Simulation summary

Within hybrid DFT (HSE06), BaO₆Sn₄Sr in Amm2 (remark: doubtful: the cell and its end members may not have kept one structure) is found to have an energy relative to the composition-weighted average of BaSn₂O₃ and SrSn₂O₃ in their Cmcm forms of -1.889 meV per atom.